First-principles data

When a free pair of neutral iron and xenon atoms (lowest-energy electronic state found) is calculated with scalar-relativistic r²SCAN, the energy of the highest occupied orbital at an internuclear distance of 2.2 Å is -3.76 eV, the energy of the highest occupied orbital at an internuclear distance of 2.4 Å is -3.62 eV, the energy of the highest occupied orbital at an internuclear distance of 2.6 Å is -3.62 eV, the energy of the highest occupied orbital at an internuclear distance of 2.8 Å is -3.75 eV, the energy of the highest occupied orbital at an internuclear distance of 3 Å is -3.90 eV and the energy of the highest occupied orbital at an internuclear distance of 3.25 Å is -4.07 eV.

We ran ωB97M-V//r²SCAN+rVV10 on the reaction N-H* + Ru(EtCp)(dmpd) → N-Ru(dmpd)* + EtCpH (Ru(EtCp)(dmpd) = (2,4-dimethylpentadienyl)(ethylcyclopentadienyl)ruthenium) on AlN(0001) with 3/4 ML NH2 and 1/4 ML NH3 on the top-layer Al atoms (1.00 nm² surface unit cell) (remark: not checked against measurements; the polar slab has an unscreened field) and found that its reaction energy with the products still adsorbed, referenced to the separated reactants is 2.50 eV, its energy of the separated products relative to the separated reactants is 3.85 eV, its overall energy change from isolated reactants to isolated products (with annealing of the surface) is 0.46 eV and its energy cost of desorbing the volatile by-product is 1.34 eV.

When a Zn atom (bonded to 4 O; 3.51 Å from the defect) at an O vacancy holding two H (charge 0; as two H on metals; the missing O was bonded to 2 In and 1 Ga; nearest metals Ga at 1.8 Å, In at 2.3 Å, Zn at 2.8 Å, In at 2.9 Å and Zn at 3.5 Å) in amorphous InGaZnO4 generated with a cooling rate of 270 K/ps is calculated with DFT (r2SCAN) (remark: such values missed their lab check; a learned potential made the glass; includes a lasting rearrangement of the glass), the nuclear quadrupole coupling constant C_Q of ⁶⁷Zn is 38.2 MHz and the η (EFG) is 0.51.

We ran DFT (r2SCAN) on a Ta-for-Y substitution in bixbyite Y2O3 (24d Wyckoff site with 6 oxygen neighbors, average site–O distance 2.28 Å) and found that its closest tantalum–oxygen distance, charge state 0 is 1.97 Å, its off-centre displacement of the Ta atom at charge 0 is 0.54 Å, its closest tantalum–oxygen distance, charge state -1 is 1.97 Å and its off-centre displacement of the Ta atom at charge -1 is 0.63 Å.

We ran hybrid DFT (HSE06) on H_i at the Si3N4/GaN interface for both polarities of GaN (in amorphous Si3N4, 0.9 Å from interface 2 with N-face GaN(000-1), bonded to 1 N in charge state +1 and to 1 Si in charge state -1) (remark: one site in one model; one charge is only metastable; this method missed its lab check) and found that its defect transition level (+1/0) above E_V of GaN is 4.95 eV, its depth of the (+1/0) level below the GaN conduction band minimum is -1.73 eV, its ε(+1/0) − E_VBM, a-Si3N4 is 4.63 eV and its thermodynamic transition level (+1/0), energy below the conduction band minimum of amorphous Si3N4 is -0.19 eV.

When the V_O-2H complex in a-InGaZnO with In:Ga:Zn = 3:1:1 (site average) is calculated with HISS + transition-state theory with r²SCAN prefactors (remark: a learned potential made the glass; not checked against measurements; a larger cell would probably lower r2SCAN's barrier at most sites), the lg of the lowest-barrier 2 metal–H → H2 rate in s⁻¹, 0 charge state, 100 °C is -4.1, the lg of the lowest-barrier 2 metal–H → H2 rate in s⁻¹, 0 charge state, 250 °C is 0.9 and the lg of the lowest-barrier 2 metal–H → H2 rate in s⁻¹, 0 charge state, 400 °C is 3.6.

We ran B2GP-PLYP-D3(BJ)//ωB97X-D3(BJ) on the gas-phase dissociative electron attachment e⁻ + ZrF4(NMe3) → ZrF3(NMe3) + F⁻ (remark: not checked against measurements) and found that its 0 K thermochemical threshold energy is 3.44 eV.

When a C-for-Si substitution next to a native O interstitial in α-quartz SiO2 (No. 154) (charge +1, spin 1/2, about C1 symmetry, nucleus: Si with 4 O at 1.61 to 1.62 Å, 2.97 Å from the atom with the most spin) is calculated with hybrid DFT (HSE06), the N↑ − N↓ in the atom's Voronoi cell is 0.000 electrons.

We ran r²SCAN+rVV10 on rev-vdW-DF2 geometries on an ordered monolayer of the alkyne C20H38 (R-C≡CH → RCC* + ½ H2, R = octadecyl) on bare Cu(111) substrate (5.21 molecules/nm², 2 per cell) (remark: not checked against measurements) and found that its average reaction energy per adsorbate (uncoated surface and gas as reference, negative = favourable) is -2.47 eV and its work function of the surface without the monolayer is 4.95 eV.

When gaseous GaF(OH)2 (name: fluorodihydroxogallium) is calculated with r²SCAN-D4//ωB97X-D3(BJ) (remark: not checked against measurements), the vertical ionization potential is 11.46 eV, the ionization energy (adiabatic) is 11.23 eV, the electron affinity (vertical) is 0.21 eV, the adiabatic electron affinity (AEA) is 1.04 eV and the VDE (anion) is 2.37 eV.

When subsurface O migration toward the (111) surface of Rh (from the preferred subsurface site in the top 2.15 Å to the preferred adsorption site, at 1.8 O atoms per nm²) is calculated with rev-vdW-DF2 + harmonic transition-state theory, the log₁₀[k(200 °C)/s⁻¹] is 8.3, the log₁₀[k(300 °C)/s⁻¹] is 9.2 and the log₁₀[k(400 °C)/s⁻¹] is 9.8.

We ran PBE0-D3(BJ)/SMD//B3LYP-D4 on the SiON wet-etch step in which OH⁻ cleaves the Si-O bond of the model cluster Si(OSiH3)2(NH2)-OSiH3 in water (extra explicit waters: 3, etchant: 1 M, mechanism: associative) (remark: this method missed its lab check) and found that its Gibbs free energy of activation ΔG‡ at 25 °C for the greatest climb from the reactants or any previously reached minimum is 51.7 kJ/mol and its decadic logarithm of the Eyring–Polanyi rate per bond in s⁻¹ at 25 °C with etchant at 1 mol dm⁻³ is 3.7.

When an O atom (bonded to 3 In and 1 Ga; 2.94 Å from the defect) at interstitial H (charge -1; as H on metal; nearest metals Ga at 1.5 Å, In at 3.0 Å, In at 3.0 Å, Ga at 3.1 Å and Ga at 3.2 Å) in amorphous indium gallium oxide with an atomic In:Ga ratio of 1:2 is calculated with HSE06 on r²SCAN geometries (remark: such values missed their lab check; a learned potential made the glass; usually not the lowest form at this charge), the electric quadrupole coupling constant C_Q of the O-17 nucleus is 3.62 MHz.

We ran r²SCAN+rVV10 on the band of the antisymmetric B-H stretch of BH2 bonded to Ge and Si (one mode per cell) at the reacting site after the step BH3(g) → BH2* + H* (at the two atoms of one dimer (bare Si and bare Ge)) on (001) face of silicon (2×1 structure, rest of the surface covered with H) (2.4 nm² supercell) (remark: the product may have lower forms) and found that its harmonic frequency is 2556 cm⁻¹, its band position with Morse anharmonic correction is 2453 cm⁻¹ and its harmonic frequency with H replaced by D is 1910 cm⁻¹.

We ran ωB97X-D3(BJ) on gaseous HfCl3(NSi2H6)⁻ (doublet, anion of: trichloro(disilylamido)hafnium) and found that its maximum Cl–Hf–N valence angle is 141 degrees.

We ran DFT (r2SCAN) on Ru at a substitutional site in cubic diamond (C) (total magnetic moment 0 μB for q = 0 and 1 μB for q = -1) (remark: one charge would lose its carrier to a band; such values missed their lab check) and found that its E(q = 0, R_eq of q = -1) − E(q = 0, R_eq of q = 0) is 0.30 eV, its Huang-Rhys parameter for charge state 0, from the relaxed geometry of charge state -1 is 8.5, its effective phonon energy at charge 0, 0/-1 configuration coordinate is 36 meV, its E(q = -1, R_eq of q = 0) − E(q = -1, R_eq of q = -1) is 0.16 eV, its Huang-Rhys parameter for charge state -1, from the relaxed geometry of charge state 0 is 5.2 and its effective phonon energy at charge -1, 0/-1 configuration coordinate is 30 meV.